Zn₂GaPN₄(100) surface [I4̄, No. 82], 11.1 Å thin film / PBEsol / ionization potential (IP): 6.2 eV
La3CuO6, (110) film, about 10 Å thick (on the ordered crystal's own axes), with S for the outermost O / PBEsol / ionization potential (IP): 5.7 eV
Pb₃CdSnS₅(112̄0) surface [R3m, No. 160], 6.1 Å thin film / HSE06 / ionization potential (IP): 4.6 eV
In2SnS [I-42d], (110) surface, 6.6 Å film / HSE06 / ionization potential (IP): 4.6 eV
Sn₃Se₄(110) surface [C2/m, No. 12], 7.6 Å thin film / r2SCAN+D3(BJ)-ATM / ionization potential (IP): 5.2 eV
ordered Mg₀.₂Cd₀.₈Te(112̄0) surface [R3m, No. 160], 4.6 Å thin film / SG4 / ionization potential (IP): 5.4 eV
Sn₂PtSe₆ [P3̄1m, No. 162], 2D slab, thickness of 2 layers / HSE06 / ionization potential (IP): 6.5 eV
FrLuS₂, slab cut parallel to the (112̄0) plane, thickness ≈ 8 Å, indices referred to the ordered cell / HISS / ionization potential (IP): 5.1 eV
ordered Cs₀.₈K₀.₂H, slab cut parallel to the (112̄0) plane, about 9 Å thick, orientation given in the ordered crystal's axes, with rubidium in place of the outermost cesium / r²SCAN / ionization potential (IP): 3.4 eV
KMnF₄(010) surface [P2₁/c, No. 14], 3.8 Å thin film / r²SCAN / ionization potential (IP): 6.8 eV
AuGaSe₂(101) surface [P4₂/m, No. 84], 13.2 Å thin film / PBEsol / ionization potential (IP): 5.9 eV
KRhTe₂(112̄0) surface [R3m, No. 160], 8.2 Å thin film / PBEsol / ionization potential (IP): 3.6 eV
Zr₃S₂Se₄, neutral sulfur-on-selenium antisite defect (site 2 of 2) in a sheet, 27 atoms/cell / r2SCAN+rVV10 / ionization potential (IP): 6.2 eV
BiTaO4 [Cm], (010) surface, 3.9 Å film / TM / ionization potential (IP): 6.7 eV
Cs2MgSnTe4 [I-42m], (100) surface, 13.6 Å film / LAK / ionization potential (IP): 5.5 eV
ordered In₀.₅Al₀.₅P₀.₅As₀.₅(010) surface [Pmm2, No. 25], 10.2 Å thin film / r²SCAN / ionization potential (IP): 5.3 eV
In₂Te₃, 2D slab / PBEsol / ionization potential (IP): 5.1 eV
CdAt₂ [P3̄m1, No. 164], 2D slab, thickness of 2 layers / rev-vdW-DF2 / ionization potential (IP): 5.9 eV
ordered CdS₀.₅Te₀.₅(112̄0) surface [R3m, No. 160], 6.5 Å thin film / HSE06 / ionization potential (IP): 6.0 eV
ordered MgS₀.₅Te₀.₅(112̄0) surface [R3m, No. 160], 12.8 Å thin film / r2SCAN+D4+SOC / ionization potential (IP): 5.7 eV
YAgSe2 [P-421m], (001) surface, 12.8 Å film / rSCAN / ionization potential (IP): 5.5 eV
Mo5S7SeTe2 [Cm], sheet, 1 layer / HISS (remark: doubtful) / ionization potential (IP): 6.1 eV
ordered Mg₀.₅Hg₀.₅S(112̄0) surface [R3̄m, No. 166], 5.9 Å thin film / TASK / ionization potential (IP): 5.7 eV
PbN₃Br(010) surface [Pnma, No. 62], 8.4 Å thin film / HSE06 / ionization potential (IP): 6.7 eV